According to r²SCAN+rVV10, one K atom on free-standing monolayer h-BN with a 21.8° tilt boundary of pentagons and heptagons, with N-N bonds (where it lands from below) (remark: this method missed its lab check) has a z (mid-plane of the sheet = 0) of -3.10 angstrom.
According to r²SCAN+rVV10, single Ni atom on S-deficient freestanding monolayer GaS, one S atom removed from the top surface (at the highest point of the minimum-energy path through the sheet) has a z (mid-plane of the sheet = 0) of -1.01 angstrom, a Ni Bader charge of 0.07 e, a Hirshfeld moment on Ni of 0.00 μB, a total spin moment of the cell of 0 μB, a nearest-neighbor Ni–Ga distance of 2.21 angstrom and a nearest-neighbor Ni–S distance of 2.35 angstrom.
At the r²SCAN+rVV10 level, one Fe atom on free-standing monolayer h-BN with a 21.8° tilt boundary of pentagons and heptagons, with B-B bonds (where it lands from below) (remark: this method missed its lab check) shows a z (mid-plane of the sheet = 0) of -1.77 angstrom.
At the r²SCAN+rVV10 level, Co adatom on a free-standing 1T-HfSe2 monolayer containing a single top-layer Se vacancy (binding site reached from above the sheet) (remark: this method missed its lab check) shows a z (mid-plane of the sheet = 0) of 1.76 angstrom.
At the r²SCAN+rVV10 level, lone titanium atom on a free-standing one-layer 1H-WSe2 membrane with one missing Se atom in the top face (binding site reached from above the sheet) (remark: this method missed its lab check) shows a z (mid-plane of the sheet = 0) of 1.88 angstrom.
At the rev-vdW-DF2 level, one Mo atom on suspended single-layer 1H-TaS2 with one O substituting for S on the upper side (at the highest point of the minimum-energy path through the sheet) shows a z (mid-plane of the sheet = 0) of -0.84 angstrom, a Mo Bader charge of 1.03 e, a Hirshfeld moment on Mo of 0.00 μB, a total spin moment of the cell of 0 μB, a nearest-neighbor Mo–O distance of 2.07 angstrom and a nearest-neighbor Mo–S distance of 2.19 angstrom.
At the r²SCAN+rVV10 level, one V atom on suspended single-layer 1H-MoS2 with one O substituting for S on the upper side (at the highest point of the minimum-energy path through the sheet) shows a z (mid-plane of the sheet = 0) of -0.23 angstrom, a V Bader charge of 1.27 e, a Hirshfeld moment on V of 0.08 μB, a total spin moment of the cell of 1 μB, a nearest-neighbor V–O distance of 2.15 angstrom and a nearest-neighbor V–S distance of 2.29 angstrom.
According to r²SCAN+rVV10, one Ca atom on free-standing monolayer 1H-WS2 with one S vacancy in the upper face (at the transition state for passing through) has a z (mid-plane of the sheet = 0) of -0.59 angstrom, a Ca Bader charge of 1.19 e, a Hirshfeld moment on Ca of 0.00 μB, a total spin moment of the cell of 0 μB, a nearest-neighbor Ca–S distance of 2.38 angstrom and a nearest-neighbor Ca–W distance of 2.45 angstrom.
According to r²SCAN+rVV10, one Nb atom on free-standing monolayer 1H-WS2 with a vacancy of one W and three of its S neighbours (cut from the upper face) (where it lands from above) (remark: this method missed its lab check) has a z (mid-plane of the sheet = 0) of 0.33 angstrom.
At the r²SCAN+rVV10 level, lone nickel atom on a free-standing one-layer 1H-MoSe2 membrane with one missing Se atom in the top face (binding site reached from above the sheet) (remark: this method missed its lab check) shows a z (mid-plane of the sheet = 0) of 1.62 angstrom.
According to r²SCAN+rVV10, free-standing monolayer h-BN with a Stone-Wales defect and one adsorbed Mo atom (adsorption geometry, approach from the underside) (remark: this method missed its lab check; the atom heals the defect) has a z (mid-plane of the sheet = 0) of -1.49 angstrom.
According to r²SCAN+rVV10, Sb adatom on a free-standing 1T-HfSe2 monolayer containing a single top-layer Se vacancy (binding site reached from above the sheet) (remark: this method missed its lab check) has a z (mid-plane of the sheet = 0) of 1.97 angstrom.
According to r²SCAN+rVV10, single Ti atom on Se-deficient freestanding monolayer GaSe, one Se atom removed from the top surface (at the highest point of the minimum-energy path through the sheet) has a z (mid-plane of the sheet = 0) of -3.31 angstrom, a Ti Bader charge of 1.34 e, a Hirshfeld moment on Ti of 1.20 μB, a total spin moment of the cell of 2 μB, a nearest-neighbor Ti–Se distance of 2.48 angstrom and a nearest-neighbor Ti–Ga distance of 2.48 angstrom.
According to rev-vdW-DF2, lone nickel atom on a free-standing one-layer 1H-NbS2 membrane with one missing S atom in the top face (adsorption geometry, approach from the underside) (remark: the same calculation in r2SCAN+rVV10 missed its lab check) has a z (mid-plane of the sheet = 0) of -1.82 angstrom.
According to r²SCAN+rVV10, isolated Ti atom on substrate-free 1H-MoS2 single layer with a same-side S vacancy pair on nearest-neighbour sites of the upper face (binding site reached from above the sheet) (remark: this method missed its lab check) has a z (mid-plane of the sheet = 0) of 1.87 angstrom.
At the r²SCAN+rVV10 level, single Ru atom on freestanding monolayer h-BN with one N vacancy (adsorption geometry, approach from the underside) (remark: this method missed its lab check) shows a z (mid-plane of the sheet = 0) of -1.53 angstrom.
At the rev-vdW-DF2 level, one Rh atom on free-standing monolayer 1H-TaS2 with one S vacancy in the upper face (where it lands from above) (remark: the same calculation in r2SCAN+rVV10 missed its lab check) shows a z (mid-plane of the sheet = 0) of 1.58 angstrom.
According to r²SCAN+rVV10, lone lithium atom on a free-standing one-layer 1H-MoS2 membrane with one missing S atom in the top face (adsorption geometry, approach from the underside) (remark: this method missed its lab check) has a z (mid-plane of the sheet = 0) of -3.03 angstrom.
At the rev-vdW-DF2 level, lone bismuth atom on a free-standing one-layer 1H-NbS2 membrane with one missing S atom in the top face (adsorption geometry, approach from the underside) (remark: the same calculation in r2SCAN+rVV10 missed its lab check) shows a z (mid-plane of the sheet = 0) of -3.14 angstrom.
At the r²SCAN+rVV10 level, one vanadium atom on free-standing monolayer 1H-WSe2 with one tungsten vacancy (in its most strongly bound position) shows a z (mid-plane of the sheet = 0) of 0.00 angstrom, a V Bader charge of 1.32 e, a Hirshfeld moment on V of 0.38 μB, a total spin moment of the cell of 1 μB, a nearest-neighbor V–Se distance of 2.47 angstrom and a nearest-neighbor V–W distance of 3.26 angstrom.
At the r²SCAN+rVV10 level, isolated Ag atom on substrate-free 1H-MoS2 single layer with a same-side S vacancy pair on nearest-neighbour sites of the upper face (adsorption geometry, approach from the underside) (remark: this method missed its lab check) shows a z (mid-plane of the sheet = 0) of -3.45 angstrom.
At the r²SCAN+rVV10 level, Ni adatom on a free-standing 1T-PtS2 monolayer containing a single top-layer S vacancy (binding site reached from above the sheet) (remark: this method missed its lab check) shows a z (mid-plane of the sheet = 0) of 1.26 angstrom.
According to r²SCAN+rVV10, Mn adatom on a free-standing 1T-HfS2 monolayer containing a single top-layer S vacancy (at the highest point of the minimum-energy path through the sheet) has a z (mid-plane of the sheet = 0) of 0.45 angstrom, a Mn Bader charge of 0.30 e, a nearest-neighbor Mn–S distance of 2.57 angstrom, a nearest-neighbor Mn–Hf distance of 2.61 angstrom and a sheet deformation energy of 0.33 eV.
According to r²SCAN+rVV10, one zirconium atom on free-standing monolayer 1H-WS2 with a vacancy of one tungsten and three of its sulfur neighbours (cut from the upper face) (binding site reached from above the sheet) (remark: this method missed its lab check) has a z (mid-plane of the sheet = 0) of -0.06 angstrom.